- CaCuO2 [Cmcm, No. 63]: r2SCAN+U formation energy -2.05 eV/atom
- HfO2 [C2/m, No. 12]: PBE0 formation energy -3.58 eV/atom [expt.: HfO2 (phase not stated): formation enthalpy = -271 kcal/mol (298 K)]
- SrGaSn [P3m1, No. 156]: LDA formation energy -0.58 eV/atom
- YSbO4 [C2/c, No. 15]: r2SCAN formation energy -2.58 eV/atom
- Cs4Te3S3 [P21, No. 4]: r2SCAN+rVV10 formation energy -1.00 eV/atom
- W7N [C2/m, No. 12]: r2SCAN formation energy -0.05 eV/atom
- RhIrSb2S2 [P21]: r2SCAN formation energy -0.63 eV/atom
- BiScO3 [Pnma, No. 62]: r2SCAN formation energy -2.53 eV/atom
- PtHf5Sn6S24 [P-31m, No. 162]: rev-vdW-DF2 formation energy -0.90 eV/atom
- Mg10Cr3S13 [R3]: r2SCAN formation energy -1.48 eV/atom
- Ag2Ti2VO6(PO4) [Pna21, No. 33]: r2SCAN+rVV10 formation energy -2.38 eV/atom
- LiSnB6 [Cmce, No. 64]: r2SCAN+rVV10 formation energy -0.05 eV/atom
- Ca4Cu3NiV4O16(OH)4 [P-1, No. 2]: r2SCAN formation energy -2.23 eV/atom
- LiMgTiF6 [P312, No. 149]: r2SCAN formation energy -3.62 eV/atom
- BeAl2SiO6 [P21/c, No. 14]: r2SCAN formation energy -3.12 eV/atom
- ZrAu3 [Pmmn]: r2SCAN+rVV10 formation energy -0.55 eV/atom